Calculated properties

* (010) triclinic ZnMoO$_4$ surface, terminated by a half layer of O over ZnMoO (out of Zn$_2$MoO$_2$), a half layer of O and 3 O and, on the other side, terminated by a half layer of O over ZnO (out of Zn$_2$MoO$_2$), Mo, O, a half layer of O and 2 O: r2SCAN mean surface energy 0.41 J/m², mean tensile surface stress averaged over directions 0.9 N/m
* (02$\bar{2}$1) rhombohedral CuGeO$_3$ surface (R$\bar{3}$, No. 148), terminated by Cu over O (out of CuO$_2$), O (out of GeO$_2$), O (out of GeO), Ge (out of GeO), GeO (out of GeO$_2$), O, CuO (out of CuO$_2$), Cu, O, O and GeO: r2SCAN outer atoms move out from slab middle (Cu) -0.39 Å
* MgCd4S5 (I-4), Mg vacancy: r²SCAN+rVV10 with HSE06 band edges unpaired electrons (charge +4) 0.00, unpaired electrons (charge +2) 0.00, unpaired electrons (charge 0) 0.00, unpaired electrons (charge -1) 1, unpaired electrons (charge -2) 0.00
* chalcopyrite MgSiAs$_2$ (I$\bar{4}$2d, No. 122), magnesium–silicon anti-site defect pair, charge: 0: r2SCAN energy to exchange two nearby atoms 1.73 eV
* Ruddlesden–Popper Ba$_3$Sn$_2$O$_7$, point defect V$_\text{Sn}$, in the growth that favours it most: r²SCAN with HSE06 band edges formation energy with Fermi level at valence band top (charge -2) 9.21 eV, formation energy with Fermi level at valence band top (charge -3) 10.71 eV, formation energy with Fermi level at valence band top (charge -4) 12.95 eV
* (11$\bar{1}$) monoclinic GaRuO$_4$ surface (P2$_1$/c, No. 14), terminated by O over GaRuO$_2$: r2SCAN work function 6.7 eV
* (001) monoclinic BaMnB$_2$O$_5$ surface (P2$_1$/c, No. 14), terminated by Mn over O, from the bulk band edges: HSE06 electron affinity 1.1 eV
* M'-YTaO$_4$, neutral point defect V$_\text{Ta}$, Ta-rich: r2SCAN defect formation energy 14.8 eV
* monoclinic KHfS$_2$F (P2$_1$/m, No. 11), point defect V$_\text{F}$, in the growth that favours it most: r²SCAN with HSE06 band edges (remark: further charges may be stable) formation energy with Fermi level in mid gap -0.11 eV
* Sr2Si2Se5 (P21/c), F on Se's site, site 4e at 0.33 0.51 0.29: HSE06 transition level above valence band (+1/-1) 2.09 eV, transition level below conduction band (+1/-1) 0.76 eV
* (10$\bar{1}$1) trigonal SrMg$_2$P$_2$ surface (P$\bar{3}$m1, No. 164), terminated by Mg over P, from the bulk band edges: r2SCAN ionization potential 3.9 eV
* trigonal Cs$_2$PtC$_2$ (P$\bar{3}$m1, No. 164), point defect H$_\text{i}$: DD-RSH-CAM transition level above valence band (+1/0) 0.89 eV, transition level below conduction band (+1/0) 1.66 eV, transition level above valence band (0/-1) 1.73 eV, transition level below conduction band (0/-1) 0.82 eV
* monoclinic HfO$_2$ (P2$_1$/c, No. 14), (H$_\text{i}$ + La$_\text{Hf}$) complex: HSE06 (remark: shallow levels aren't counted) lowest stable charge -2 e
* (0001) trigonal CaPdTeO$_6$ surface (P$\bar{3}$1c, No. 163), terminated by a half layer of Ca over 3 O, from the bulk band edges: r2SCAN electron affinity 2.8 eV
* Ca5Si3 (I4/mcm), (101) surface, ending in half a plane of Ca over Ca and Si: r2SCAN outer atoms move out from slab middle (Ca) -0.13 Å
* CaYCuS3 (Cmcm), (011) surface, ending in Cu over S, from the bulk band edges: r2SCAN electron affinity 4.3 eV
* monoclinic Ag$_2$ZnIn$_2$S$_5$ (Cm, No. 8), point defect Zn$_\text{In}$, site 2a at 0.81 0 0.8, in the growth that favours it most: r²SCAN with HSE06 band edges formation energy with Fermi level at valence band top (charge 0) 0.52 eV, formation energy with Fermi level at valence band top (charge -1) 0.63 eV
* cubic Mg$_6$TiO$_8$ (Fm$\bar{3}$m, No. 225), point defect H$_\text{i}$: HSE06 transition level above valence band (+1/0) 4.29 eV, transition level below conduction band (+1/0) 1.18 eV
* In$_{0.933}$Ru$_{0.067}$Sb (F$\bar{4}$3m, No. 216), statistically disordered mixed crystal: HSE06 computed band gap 0.5 eV
* Mg2GeO4 (Imma), Al on Ge's site: r²SCAN with HSE06 band edges (remark: further charges may be stable) transition level above valence band (0/-1) 1.80 eV, transition level below conduction band (0/-1) 3.13 eV
* Sr(SCN)2 (C2/c), interstitial S: r²SCAN with HSE06 band edges zero phonon line (hole capture at charge -1) 3.24 eV, relaxation energy (hole capture at charge -1) 1.60 eV, mean phonon energy (hole capture at charge -1) 41 meV, lower bound on the Huang Rhys factor (hole capture at charge -1) 39.2, classical barrier to nonradiative capture (hole capture at charge -1) 0.42 eV, emission peak if radiative (hole capture at charge -1) 1.64 eV
* hexagonal La$_2$O$_3$, neutral point defect V$_\text{O}$ (on the site with bonds of La 2.73, La 2.73, La 2.73, La 2.73, La 2.73, La 2.73 Å), neutral charge state: RPA+ on HSE06's orbitals (remark: this method missed its lab check) formation energy (against half a free O2 molecule) 6.63 eV
* BaCoOS (Cmcm), (130) surface, ending in Co over Ba: r2SCAN outer atoms move out from slab middle (Co) -0.49 Å
* (110) sulvanite Cu$_3$NbTe$_4$ surface (P$\bar{4}$3m, No. 215), terminated by a half layer of Cu$_2$Te$_2$ over CuNbTe$_2$, from the bulk band edges: HSE06 electron affinity 3.4 eV
* CrNbO4 (C2/m), (001) surface, ending in 2 O over Cr: r²SCAN+U surface energy 1.0 J/m²
* (110) tetragonal La$_3$Ta$_2$N$_5$Se$_2$ surface (I4/mmm, No. 139), terminated by a half layer of N over La$_3$Ta$_2$NSe$_2$, from the bulk band edges: r2SCAN electron affinity 4.4 eV
* tetragonal In$_2$TeSe$_4$ (I4/m, No. 87), point defect Se$_\text{In}$: HSE06 (remark: further charges may be stable) transition level above valence band (+3/+1) 0.33 eV, transition level below conduction band (+3/+1) 1.72 eV, transition level above valence band (+1/0) 0.72 eV, transition level below conduction band (+1/0) 1.33 eV, transition level above valence band (0/-1) 0.74 eV, transition level below conduction band (0/-1) 1.32 eV
* (10$\bar{1}$1) hexagonal Zr$_5$AlPb$_3$ surface (P6$_3$/mcm, No. 193), terminated by a half layer of Zr$_2$Al over Pb: r2SCAN outer atoms move out from slab middle (Zr) -0.38 Å, outer atoms move out from slab middle (Al) -0.03 Å
* (110) orthorhombic Ca$_2$PdO$_4$ surface (Pbam, No. 55), terminated by Ca over O and O: r2SCAN surface energy 1.6 J/m²
* (001) tetragonal Sr$_5$InGe$_2$ surface (I4/mcm, No. 140), terminated by a half layer of In over 2 Sr: r2SCAN work function 3.2 eV
* orthorhombic Sr$_2$BN$_2$F (Pnma, No. 62), point defect V$_\text{B}$: r²SCAN with HSE06 band edges unpaired electrons (charge +2) 1, unpaired electrons (charge +1) 2, unpaired electrons (charge 0) 1, unpaired electrons (charge -1) 0.00, unpaired electrons (charge -3) 0.00
* cubic diamond (C), (S$_\text{C}$ + B$_\text{C}$) complex: HSE06 binding energy (positive if they attract) (Fermi level at the valence band's top) 3.02 eV, binding energy (positive if they attract) (Fermi level at mid-gap) 2.84 eV, binding energy (positive if they attract) (Fermi level at the conduction band's bottom) 0.56 eV, binding energy (positive if they attract) (between neutral defects) 5.46 eV